{"compound": "cyclo[CCH2CH2CHCHCHCH2CH] adsorbed on Rh(211)", "method": "rev-vdW-DF2", "shortest interfacial C–Rh bond, adsorbate C to surface Rh [Å]": 2.03, "longest C-C bond length in the adsorbate [Å]": 1.54}